First-principles data

Ta$_{6}$FeP$_{2}$ [P-62m, hexagonal] by HSE12s+SOC -> calculated electronic band gap 0.0 eV
Ru$_{2}$PtAl$_{3}$ [P4/mmm, tetragonal], at 20 GPa by HSE12 -> calculated electronic band gap 0.0 eV
CuHSe [Ama2, orthorhombic] by PBEsol -> calculated electronic band gap 0.3 eV
Pb$_{3}$SnSe$_{4}$ [C2/m, monoclinic], at 2 GPa by PBEsol -> calculated electronic band gap 0.0 eV